Calculated properties

formula, space group, system, method, remark, result
hydrogenated a-SiCN containing 39 atom % H (Si36N22C28H54 supercell), -, "reaction Si-H + H2 → Si-H + H2 of one molecule with one Si-H bond, at a representative 1.48 Å Si–H bond, with the attacked Si coordinated by 1 H, 1 N and 2 C, and the leaving H by 1 Si", transition-state theory on r²SCAN+rVV10, not checked against measurements; the glass is a bond-switching model; other bonds change too; may be several orders of magnitude too high; no tunnelling or back reaction, log10 of the rate constant in s⁻¹ from the pre-reaction complex at 25 °C -34.6; log10(r/s⁻¹) for the per-bond rate r at 25 °C and an equilibrium gas pressure of 1 bar -36.7
bond scission of adsorbed Al(CH3)I that gives Al(CH3)* and I* on molybdenum (110), -, -, RPBE//rev-vdW-DF2, this method puts whole depositions too far uphill; an adsorbate has partly split; a pose with a barely broken bond is lower, "surface reaction energy ΔE, each adsorbate in its own cell -0.35 eV"
cubic Mo-Al compound Mo3Al, "Pm-3n, No. 223", migration of the F interstitial, r²SCAN+rVV10 + harmonic transition-state theory on rescaled r²SCAN geometries and vibrations, not checked against measurements, "log₁₀[D(100 °C)/(m² s⁻¹)] -12.2; log₁₀[D(400 °C)/(m² s⁻¹)] -9.8; log₁₀[D(800 °C)/(m² s⁻¹)] -8.7; diffusion E_a (local Arrhenius slope, 400 °C) 0.39 eV; base-10 logarithm of the Arrhenius prefactor for diffusion in m²/s at 400 °C -6.9"
cubic indium sesquioxide, -, "substitutional F impurity at the O site next to a substitutional Zn impurity at the In site, charge 0, on the In site with 6 O at 2.13 to 2.23 Å, atom: O with 1 Zn at 2.04 Å and 3 In at 2.16 to 2.20 Å, 2.0 Å from the defect", HSE06 ΔSCF on r²SCAN geometries, such values missed their lab check, O 1s core-level binding energy shift from the defect-free crystal -0.32 eV
"a rearranged form of bare monoclinic HfO2(001), after replacing 5.7 O per nm² by 2 F each", -, 1.05 nm² cell, r²SCAN+rVV10, -, "mean net atomic charge (Bader) before modification, surface Hf that gains 2 added F neighbors 2.64 e; mean QTAIM (Bader) atomic charge of surface Hf in the modified surface, 2 added F attached 2.74 e; average backbond length to O before the modification for surface Hf bound to 2 of the added F (intact backbonds only) 2.123 Å; mean d(Hf–O) of intact back bonds, post-modification, surface Hf with 2 added F 2.106 Å"
gaseous ZnEt(NCO), -, name: ethyl(isocyanato)zinc, ωB97M-V//ωB97X-D3(BJ), -, C 2p contribution to the orbital from which the electron is removed in vertical ionisation 62 %; Zn 4s contribution to the orbital from which the electron is removed in vertical ionisation 15 %; H 1s contribution to the orbital from which the electron is removed in vertical ionisation 13 %; ionized-orbital character not attributable to occupied free-atom shells (vertical ionization) 4 %; root-mean-square radius of the orbital emptied on vertical ionisation 1.6 Å
diamond cubic silicon, -, "substitutional N impurity next to a substitutional S impurity, +1 charge state, C_3v configuration", HSE06 at r²SCAN's lattice, -, "N–Si separation averaged over 3 neighbours of the defect's nitrogen atom (64-site supercell, single-k-point sampling) 1.836 Å; S–Si separation averaged over 3 neighbours of the defect's sulfur atom (64-site supercell, single-k-point sampling) 2.306 Å"
gold cluster (n = 6) on a graphene support, -, most favorable lying-down configuration, r²SCAN+rVV10, -, shortest Au-Au internuclear distance in the cluster 2.60 Å; shortest distance to a surface C atom 3.32 Å; Q_Bader of the cluster 0.00 e; total Hirshfeld spin moment of the cluster 0.0 μ_B; cluster/support interaction energy with the isolated cluster kept at its adsorbed geometry (positive for attraction) 1.19 eV
amorphous InGaZnO4 of low density (5.24 g/cm³), -, "Ga atom (neighbours O at 1.78 and 1.91 Å; H at 1.71 Å; nearest metal Ga at 2.96 Å; 1.69 Å from the defect) with the most spin in its sphere at an O vacancy holding one H (charge 0; as H on metal; the missing O was bonded to 2 Ga and 1 Zn; nearest metals Ga at 1.7 Å, Ga at 1.8 Å, Zn at 3.1 Å, Zn at 3.4 Å and In at 3.8 Å)", LAK on r²SCAN geometries, not checked against measurements; a learned potential made the glass; the isotropic part lacks core polarization; this form is never the stable one in HSE06, isotropic hyperfine coupling a_iso of gallium-69 1991 MHz; principal ⁶⁹Ga hyperfine coupling constant of smallest magnitude 1914 MHz; ⁶⁹Ga hyperfine principal value (intermediate in magnitude) 1917 MHz; principal value of A(⁶⁹Ga) with the largest magnitude 2143 MHz
clean α-Al2O3(0001) slab, -, "surface Al atom (bonded to 3 O, and to I of the adsorbate; 0.8 Å above the adsorbate-free surface's top heavy atom; one of 3 alike) beside reacted SiI4 (split into I3Si (on Al and O) and I (on Al)), θ = 0.73 nm⁻²", r²SCAN ΔSCF on r²SCAN+rVV10 geometries, "its lab check passed, but had no case like this; other products may be lower", "Al 2p3/2 BE shift from the substrate signal 0.15 eV; Al 2p3/2 CLS in the initial-state approximation, relative to the substrate peak 0.18 eV; final-state (screening) contribution to the Al 2p3/2 binding energy shift from the substrate line -0.03 eV"
isolated neutral Mg–K atom pair, -, "lowest-lying state found, unrestricted orbitals", scalar-relativistic r²SCAN, -, S² expectation value at an internuclear distance of 1.5 Å 0.79; S² expectation value at an internuclear distance of 1.6 Å 0.79; S² expectation value at an internuclear distance of 1.8 Å 0.79; S² expectation value at an internuclear distance of 2 Å 0.79; S² expectation value at an internuclear distance of 2.2 Å 0.78; S² expectation value at an internuclear distance of 2.4 Å 0.78
a-SiO2 (4.1 OH/nm²), -, "reaction OH* + CF3COOH → O2CCF3* + H2O, A = 1.45 nm², P = 10 Pa", transition-state theory on rev-vdW-DF2//r²SCAN+rVV10, not checked against measurements; one patch of a glass that a learned potential made; the slab has a lower form, Arrhenius activation energy for desorption of the gaseous product at 250 °C 0.51 eV; base-10 logarithm of the product desorption rate constant in s⁻¹ at 250 °C 10.8
elementary step CHCHCHCH* + * → CHCHCHC* + H* on C54-TiSi2(111) with Si termination, -, -, rev-vdW-DF2, this method missed its lab check, transition-state energy relative to the adsorbed reactant 1.05 eV
m-ZrO2(-111) hydroxylated with 4.5 bridging OH nm⁻², -, "tricarbonyl(1,3-cyclohexadiene)ruthenium adsorbed, in-plane cell area 1.33 nm²", rev-vdW-DF2//r²SCAN+rVV10, not checked against measurements, "adsorption energy for molecular (undissociated) adsorption, negative if favorable -0.66 eV"
two-layer stack of HfSe2 over GaSe in parallel orientation with interlayer slip from AbbA BcA to AbbA CaB, -, "anion positions in capital letters, lowest plane first, strained to remove the lattice mismatch", optB86b-vdW, not checked against measurements, a-axis lattice constant 3.751 Å; change in the electrostatic potential offset (upper vacuum plateau minus lower) 97.7 mV; switchable vertical polarization in 2D (half the absolute difference in areal dipole density between the two states) 0.432 pC/m
the gas-phase dissociative electron attachment e⁻ + InClI → InI + Cl⁻, -, -, CCSD(T)//ωB97X-D3(BJ), not checked against measurements, 0 K thermochemical limit for the reaction -1.57 eV
gas-phase dissociative ionization e⁻ + AsH2(OSiMe3) → AsH(OSiMe3) + H⁺ + 2 e⁻, -, -, B2GP-PLYP-D3(BJ)//ωB97X-D3(BJ), not checked against measurements, 0 K thermochemical limit for the reaction 16.41 eV
elementary step Hf(HBr)NBr* → HfNBr* + HBr* on HfN(100) with mixed Hf/N termination, -, -, harmonic transition-state theory on r²SCAN+rVV10//rev-vdW-DF2, the same calculation in rev-vdW-DF2 missed its lab check on barriers; the program warned about an electronic state; freeing the products takes more than this barrier; a reactant or product has no intact minimum; further bonds break past the saddle, log10(k_f/s⁻¹) at 200 °C 10.2; log10(k_f/s⁻¹) at 300 °C 10.6; log10(k_f/s⁻¹) at 400 °C 11.0
the reaction Al(Me-amd)(C2H5)2* → Al(Me-amd)(C2H5)* + C2H5* on Al-terminated θ-CuAl2(001), -, "Me-amd: N,N'-dimethylacetamidinate", harmonic transition-state theory on RPBE//rev-vdW-DF2, the saddle has no imaginary mode on a rigid slab, log10(k_f/s⁻¹) at 200 °C 3.5; log10(k_f/s⁻¹) at 300 °C 4.9; log10(k_f/s⁻¹) at 400 °C 5.8; log10 of the reverse reaction rate per site in s⁻¹ at unit coverages and 300 °C 0.6; common logarithm of the reaction probability per molecule striking the surface from the gas at 300 °C -18.2
bare ruthenium(0001), -, "reaction HfCp2Me2 → C12H15Hf* + H* (by C-H scission; HfCp2Me2 = bis(cyclopentadienyl)dimethylhafnium) at a full inhibitor layer of pyridine (bound by pyridine → pyridine*; 2.5 per nm²), in-plane cell area 1.57 nm²", r²SCAN+rVV10, "the inhibitors move aside, over an unknown barrier", transition-state C–H distance (reacting atoms) 1.79 Å; transition-state H–Ru distance (reacting atoms) 1.70 Å; transition-state C–Ru distance (reacting atoms) 2.34 Å
hydrogen-covered 4H-SiC(11-20), -, "reaction H(g) + H* → H2(g) (abstraction by a radical) at a surface Si atom, in-plane supercell area 1.07 nm²", ωB97M-V//r²SCAN+rVV10, r2SCAN+rVV10 missed its lab check on barriers; no saddle was found, "ΔE‡_overall, largest rise from any state to a subsequent one, desorption step included 0.07 eV"
Ni3Ti-type HfPt3, -, r²SCAN geometry, PBEsol + Boltzmann transport with a constant mean free path, the same calculation in r2SCAN missed its lab check; a component's sign depends on the scattering that is assumed, "ordinary low-field Hall coefficient R_H for B ∥ a at 295 K (negative for electrons) -14.5 ×10⁻¹⁰ m³/C; ordinary weak-field Hall coefficient at 295 K with the field along the c axis (negative for electron-like carriers) 52.3 ×10⁻¹⁰ m³/C; 295 K ordinary Hall coeff. (low field, avg. over directions, − for electrons, + for holes) 7.80 ×10⁻¹⁰ m³/C"
reaction [ZnCl(H2O)5]⁺ + Cl⁻ ⇌ [ZnCl2(H2O)2] + 3 H2O in aqueous solution, -, -, LC-ωPBE-D3(BJ)/SMD//B3LYP-D4 with no outer waters, the same calculation in ωB97M-V/SMD missed its lab check; the method's mean absolute error on like measurements is 8.8 log units, base-10 logarithm of the binding constant K at 25 °C 13.0
h-boron nitride, "P63/mmc, No. 194", substitutional vanadium impurity at the B site, DFT-HSE06, a charge may not be stable; this method missed its lab check, highest stable defect charge state 2 e